Calculated properties

Li₂SrSnTe₂Se₂ (Fmm2) | DFT-HSE06 (remark: doubtful: it includes the strain energy of another functional's geometry) | enthalpy of mixing ΔH_mix from the I4̄2m end members Li₂SrSnSe₄ and Li₂SrSnTe₄ 16.72 meV/atom
ScZrRhCu (F-43m) | DFT-PBEsol | bulk modulus B0 140 GPa
WSe₃ (tungsten triselenide) (Pm3̄m), (001) in-plane biaxial strain of +2.4% | vdW-DF-cx | atomic volume 30.7 Å³/atom
Sc6O (P-31m), -4.5% uniaxial strain along [0001] | DFT-HSE06 (remark: without LO-TO splitting) | ω_max(Γ) 359 cm-1
Lu₂Ga (I4/mmm) | optPBE-vdW | ΔEf -0.37 eV per atom
NaRhSSe (R3m) | DD-r2SCANH | calculated band-gap energy 1.43 eV
TlBiTe₂ (thallium bismuth telluride) (R3m) | HISS | calculated Eg (direct) 1.023 eV
ordered AlP₀.₅Sb₀.₅ (Cm) | DFT (LDA) | atomic volume 24.1 Å³/atom
TiRuIrPt (Pmmm) | BEEF-vdW | atomic volume 14.7 Å³/atom
Pb₄CdSe₅ (I4/m) | DFT-PBEsol (remark: without LO-TO splitting) | ω_max(Γ) 142 cm-1
AgCuHgGeTe₄ (I4̄) | DFT-r2SCAN | lattice parameter along the a axis 6.323 Å | lattice constant c 12.16 Å | crystal density 6.523 g/cm³ | average nearest-neighbour interatomic distance 2.634 Å
TiRu₆Rh (Fm3̄m) | DFT-r2SCAN | electronic DOS in a window of about ±0.2 eV centered on the Fermi energy 0.968 states/eV per atom
Hf₂TiS₄Se₂ (P3m1), using the Hf₂SnS₄Se₂ cell parameters | r2SCAN+D3(BJ) | lowest zone-center optical phonon frequency (negative if imaginary) 15.90 cm-1
Al₂B₆N₅P₃ (P3m1) | DFT (LDA) (remark: doubtful: the gap is so narrow that the bands may be inverted) | directionally averaged hole effective mass (harmonic mean) 0.385 m_0
HgGaI (P3m1) | TM (remark: doubtful: it includes the strain energy of another functional's geometry) | ΔEf -0.19 eV per atom
Te₂PtS₆ (C2/m) | HSE12s | calculated band-gap energy 1.15 eV